* h-ScN [P63/mmc]: PBEsol heat of formation -2.0 eV/atom; vs expt.: ScN (Fm-3m): formation enthalpy -75 kcal/mol (298 K)
* AgCrO2 (silver chromium oxide) [C2/m, no. 12], biaxially strained by -1% in the (100) plane: optB88-vdW max. atomic spin moment m_s 2.555 μ_B